{"formula": "Fm-3m Na2S(111) on Pnma BaCu2S2(001)", "xc": "r2SCAN+rVV10", "work of separation [J/m²]": 0.902, "shortest distance across [Å]": 2.15, "interface dipole [eV]": -2.84}
{"formula": "stannite Cu₂CdGeTe₄(110) covered by skutterudite IrAs₃(110), fit 2", "xc": "r2SCAN+rVV10", "work of separation [J/m²]": 1.72, "shortest distance across [Å]": 2.37, "interface dipole [eV]": -0.239}
{"formula": "R3m RbIO3(11-20) on P-3m1 MgBr2(0001)", "xc": "r2SCAN+rVV10", "work of separation [J/m²]": 0.172, "shortest distance across [Å]": 3.07, "interface dipole [eV]": 0.166}
{"formula": "fcc Cu(100) covered by fcc Pd(100), fit 4", "xc": "r2SCAN+rVV10", "work of separation [J/m²]": 3.67, "shortest distance across [Å]": 2.38, "contact potential [eV]": 0.677}
{"formula": "orthorhombic Sr₂Nb₂O₇(010) covered by tetragonal CuAlSe₂(110)", "xc": "r2SCAN+rVV10", "work of separation [J/m²]": 0.952, "shortest distance across [Å]": 1.81, "interface dipole [eV]": 1.57}
{"formula": "I4122 CdAs2(100) on F-43m GaAs(111)B", "xc": "r2SCAN+rVV10", "work of separation [J/m²]": 1.13, "shortest distance across [Å]": 2.45, "interface dipole [eV]": -0.134}
{"formula": "bcc W(100) covered by trigonal Ta₂C(01-11), fit 4", "xc": "r2SCAN+rVV10", "work of separation [J/m²]": 5.50, "shortest distance across [Å]": 2.14, "contact potential [eV]": 0.337}
{"formula": "zinc-blende ZnTe(110) covered by rock-salt MgO(100)", "xc": "r2SCAN+rVV10", "work of separation [J/m²]": 0.250, "shortest distance across [Å]": 3.23, "interface dipole [eV]": -0.214}
{"formula": "Fm-3m HfN(100) on Pm-3m ZrRu(100)", "xc": "r2SCAN+rVV10", "work of separation [J/m²]": 5.29, "shortest distance across [Å]": 2.10, "contact potential [eV]": -1.88}
{"formula": "tetragonal Ca₄As₂O(001) covered by orthorhombic NiSi(001)", "xc": "r2SCAN+rVV10", "remark": "this method failed a lab check: work of separation", "work of separation [J/m²]": 1.34}
{"formula": "tetragonal AlInAs₂(001) [zincblende (100)] covered by cubic Ir(100)", "xc": "r2SCAN+rVV10", "remark": "this method failed a lab check: work of separation", "work of separation [J/m²]": 2.77}
{"formula": "cubic CaTe(100) covered by rutile IrO₂(110)", "xc": "r2SCAN+rVV10", "remark": "this method failed a lab check: work of separation", "work of separation [J/m²]": 1.31}
{"formula": "monoclinic V₂Se₉(110) covered by orthorhombic SrHfO₃(010)", "xc": "r2SCAN+rVV10", "work of separation [J/m²]": 0.746, "shortest distance across [Å]": 1.77, "interface dipole [eV]": -0.831}
{"formula": "hexagonal Zr(0001) covered by orthorhombic TiGe₂(010)", "xc": "r2SCAN+rVV10", "work of separation [J/m²]": 3.24, "shortest distance across [Å]": 2.65, "contact potential [eV]": 0.342}
{"formula": "orthorhombic ScAlN₂(010) [wurtzite (10-10)] covered by tetragonal ZrO₂(001)", "xc": "r2SCAN+rVV10", "work of separation [J/m²]": 2.07, "shortest distance across [Å]": 2.05, "interface dipole [eV]": 2.00}
{"formula": "rhombohedral Al₂O₃(0001) covered by tetragonal Ni₂B(110)", "xc": "r2SCAN+rVV10", "remark": "this method failed a lab check: work of separation", "work of separation [J/m²]": 1.77}
{"formula": "cubic BeS(110) covered by cubic ZnS(110)", "xc": "r2SCAN+rVV10", "work of separation [J/m²]": 0.168, "shortest distance across [Å]": 2.23, "interface dipole [eV]": -0.304}
{"formula": "monoclinic MnPS₃(001) covered by monoclinic La₂Si₂O₇(001)", "xc": "r2SCAN+rVV10", "work of separation [J/m²]": 0.440, "shortest distance across [Å]": 1.69, "interface dipole [eV]": -1.20}
{"formula": "α-B₆O(10-11) covered by fcc Al(100)", "xc": "r2SCAN+rVV10", "remark": "this method failed a lab check: work of separation", "work of separation [J/m²]": 3.12}
{"formula": "cubic CdS(100) covered by tetragonal Pb₂ZrTiO₆(110) [perovskite (100)]", "xc": "r2SCAN+rVV10", "work of separation [J/m²]": 1.05, "shortest distance across [Å]": 2.18, "interface dipole [eV]": -0.279}
{"formula": "Pnma SrCaSi(001) on C2/m MgV2O6(001)", "xc": "r2SCAN+rVV10", "work of separation [J/m²]": 2.88, "shortest distance across [Å]": 2.19, "interface dipole [eV]": -2.23}
{"formula": "Ca(001) on Ti2N(110) (anti-rutile structure)", "xc": "r2SCAN+rVV10", "work of separation [J/m²]": 1.71, "work of adhesion (at most twice the metal's surface energy) [J/m²]": 1.10, "contact angle [degrees]": 0, "spacing [Å]": 1.68}
{"formula": "orthorhombic Nb₅B₆(010) covered by fcc Ag(100)", "xc": "r2SCAN+rVV10", "work of separation [J/m²]": 2.69, "shortest distance across [Å]": 2.73, "contact potential [eV]": 0.284}
{"formula": "hexagonal MoTe₂(0001) covered by orthorhombic CaH₂(001)", "xc": "r2SCAN+rVV10", "work of separation [J/m²]": 0.432, "shortest distance across [Å]": 3.12, "interface dipole [eV]": -0.223}